Calculated properties

Within DFT-r2SCAN, Cs2LiAuF6 [I4/mmm, #139] (under +6.75% shear between [110] and [001]) is found to have an energy relative to the unstrained cell of 4.376 meV/atom and a shear stress of 1.197 GPa.

Within DFT-PBEsol, orthorhombic NiGe [Pnma] (-1.5% uniaxial strain along [010]) is found to have a density of states within about 0.2 eV of the Fermi level of 0.306 states/eV per atom and a uniaxial stress, positive in tension of -0.849 GPa.